Calculated properties

| compound | system | functional | remark | ⁷¹Ga quadrupolar coupling constant C_Q [MHz] |
|---|---|---|---|---|
| amorphous-phase InGaZnO4 | Ga atom (bonded to 4 O; 3.12 Å from the defect) at an O vacancy holding two H (charge 0; as two H on metals; the missing O was bonded to 3 In and 1 Zn; nearest metals Zn at 1.9 Å, In at 2.2 Å, In at 2.2 Å, In at 2.3 Å and Zn at 3.0 Å) | LAK on r2SCAN geometries | such values missed their lab check; a learned potential made the glass | 9.2 |